DFT results

AsP3 (space group R3m), -1.5% biaxial strain in the (0001) plane
functional: LDA
density of states within about 0.2 eV of the Fermi level: 0.189 states/eV per atom
mean Fermi velocity: 5.320 10⁵ m/s

SrNi₃O₄ (space group No. 65)
functional: PBEsol
density of states within about 0.2 eV of the Fermi level: 0.676 states/eV per atom
spin polarisation near the Fermi level: -57.44 %
shear modulus (Hill average): 31.75 GPa
Young's modulus (Hill average): 85.31 GPa
largest spin moment on one atom: 0.710 μB
Poisson's ratio (Hill average): 0.344

Zr₂ZnAl (space group No. 47)
functional: r²SCAN
density of states within about 0.2 eV of the Fermi level: 0.676 states/eV per atom
mean Fermi velocity: 3.430 10⁵ m/s
shear modulus (Hill average): 42.86 GPa
Young's modulus (Hill average): 113.5 GPa
Poisson's ratio (Hill average): 0.324
longitudinal speed of sound in a polycrystal: 5.201 km/s

Zr₆In₂N (space group No. 123), under uniaxial strain of +1% in the [110] direction, other dimensions fixed
functional: PBEsol
density of states within about 0.2 eV of the Fermi level: 1.011 states/eV per atom
energy relative to the unstrained cell: 0.993 meV/atom
uniaxial stress, positive in tension: 1.775 GPa

Pd₃Ag₂ (space group No. 123), +2% biaxial strain in (001), no Poisson relaxation
functional: LDA
density of states within about 0.2 eV of the Fermi level: 0.897 states/eV per atom

PtNi₄ (space group No. 139)
functional: TASK
density of states within about 0.2 eV of the Fermi level: 1.417 states/eV per atom
spin polarisation near the Fermi level: -79.42 %
largest spin moment on one atom: 0.811 μB

Fe2SnSi (space group P4/mmm)
functional: WC
density of states within about 0.2 eV of the Fermi level: 0.538 states/eV per atom
mean Fermi velocity: 2.673 10⁵ m/s

Hf₂Mn₃Ga (space group No. 166), external pressure of 5 GPa
functional: LDA
density of states within about 0.2 eV of the Fermi level: 1.023 states/eV per atom

USn₃ (space group No. 221)
functional: HSE06
remark: not the ground state
density of states within about 0.2 eV of the Fermi level: 0.533 states/eV per atom

AuCu3-type YTl3 (space group Pm-3m)
functional: r2SCAN+rVV10
remark: doubtful
density of states within about 0.2 eV of the Fermi level: 0.462 states/eV per atom

RhSn₂ (space group No. 140), +2% biaxial strain in (001), no Poisson relaxation
functional: AM05
density of states within about 0.2 eV of the Fermi level: 0.409 states/eV per atom

Rh₂Al₂Sn (space group No. 164)
functional: rev-vdW-DF2
density of states within about 0.2 eV of the Fermi level: 0.449 states/eV per atom

Fe₂CoMn₃ (space group No. 10), in the Fe₂CoPt₃ lattice
functional: HSE06
density of states within about 0.2 eV of the Fermi level: 0.310 states/eV per atom
spin polarisation near the Fermi level: -24.76 %
largest spin moment on one atom: 4.067 μB

AgCuAu2Sn2 (space group Immm), +1% uniaxial strain along [100]
functional: AM05
density of states within about 0.2 eV of the Fermi level: 0.340 states/eV per atom
energy relative to the unstrained cell: 0.177 meV/atom
uniaxial stress, positive in tension: 0.079 GPa

TaCo₂ (space group No. 227)
functional: PBEsol
remark: doubtful
density of states within about 0.2 eV of the Fermi level: 1.399 states/eV per atom

Li₇Cu (space group No. 12)
functional: LDA
density of states within about 0.2 eV of the Fermi level: 0.444 states/eV per atom